First-principles data

Crystal & Method & Result \\
\hline
MoSi2 on Ge(110) & r2SCAN with HSE06 band edges & Schottky barrier Φ$_n$ 0.554 eV; Schottky barrier Φ$_p$ 0.0990 eV \\
AlGaAs$_2$(001) [P-4m2] [zincblende (100)] grown on HfSe$_3$(101) [P2$_1$/m], fit 2 & r2SCAN+rVV10 & work of separation per unit area 0.335 J/m²; shortest distance across the interface 2.53 Å; interface dipole potential 0.161 eV \\